a-InGaZnO4 cooled at a rate of 270 × 10¹² K/s, O atom (of a hydroxyl; neighbours In at 2.15 Å (which has 6 O), In at 2.23 Å (5 O); H at 0.963 Å; 0.96 Å from the defect) at interstitial H (charge -1; as a hydroxyl; nearest metals In at 2.7 Å, In at 2.8 Å, Ga at 3.2 Å, In at 3.5 Å and Zn at 3.5 Å) by HSE06 ΔSCF on r2SCAN geometries (remark: a learned potential made the glass; it may ionize in a larger cell; metals trap two of the electrons, and in HSE06 such forms are almost never as stable as charge +1; without the cell's charged background, about 0.2 eV higher per unit of positive charge) → core-level O 1s binding-energy shift (relative to its element's mean in the defect-free film) 0.56 eV
a-Al2O3 with a surface OH coverage of 7.2 per nm², reaction [C2H5O]* + MoF6 → F* + [C2H5O]MoF5 at a full inhibitor layer of ethanol (bound by EtOH + OH* → C2H5O* + H2O; 5.4 per nm²), less one molecule per cell,, 1.11 nm² supercell by r2SCAN+rVV10 (remark: not checked against measurements; from a constrained structure, not a true saddle; one patch of a glass that a learned potential made; the slab has a lower form) → transition-state energy (relative to the separated reactants) -0.57 eV, activation barrier (from the adsorbed state) 0.29 eV
Si3N4-covered Si(001), interstitial H (charge -1; 8.1 Å into the Si from the interface; nearest its centre are H at 0.0 Å, Si at 1.7 Å and Si at 2.4 Å) in a stack by PBEsol on HSE06 geometries (remark: atoms' shifts narrowly missed their lab check; one small model of the interface) → initial-state Si 2p binding-energy shift caused by the defect (one atom 4.2 Å from the defect's centre) -0.49 eV, initial-state Si 2p binding-energy shift caused by the defect (one atom 4.3 Å from the defect's centre) -0.23 eV, initial-state Si 2p binding-energy shift caused by the defect (mean over 4 atoms 4.4 Å from the defect's centre) -0.24 eV
β-Ga2O3 (C2/m) with 2.78% Se occupancy of the O sublattice (N_Se = 1.6×10²¹ cm⁻³), periodic array of neutral dopants, site beside 3 Ga (1 of them tetrahedral), at the undoped r2SCAN lattice, no spin-orbit coupling by TASK on r2SCAN geometries (remark: not checked against measurements) → calculated mean energy of the Se p level in the gap (above the valence band edge) 0.77 eV, calculated bottom of the Se p level in the gap (above the valence band edge) 0.16 eV, calculated top of the Se p level in the gap (above the valence band edge) 0.98 eV, filling of the Se p level in the gap 100 %, share on Se of the Se p level in the gap 35 %